First-principles data

Formula, Space group, Functional, Remark, Result
half-Heusler PdSbY, -, r2SCAN meta-GGA, -, density ρ 7.40 g/cc; energy above the convex hull of competing phases -140 meV atom⁻¹; E_coh 4.83 eV/atom
Cs2F6FeTl, "Fm-3m, #225", r2SCAN+U, -, max. atomic moment 4.08 μB; volume magnetization μ_0M 0.00 T; E(lowest non-FM order) − E(FM) -4 meV per magnetic atom
HfO6V2, "C2/m, #12", r2SCAN+U, -, mean free path at which the normalized cumulative κ_ph reaches 0.5 at room temperature in r²SCAN+U BTE calculations 35.3 nm; relative weight of four-phonon processes in the scattering of heat-conducting phonons at room temperature (r2SCAN+U Boltzmann transport) 9.0 %; ratio of polycrystalline (50 nm grains) to single-crystal lattice thermal conductivity at room temperature in r2SCAN+U 57.7 %
HoTi2Ga4, I4/mmm, r2SCAN meta-GGA, 4f moments left out, max. atomic moment 0.75 μB; volume magnetization μ_0M 0.00 T; magnitude of the spin polarization at the Fermi level 0.00 %; E(lowest non-FM order) − E(FM) -13 meV per magnetic atom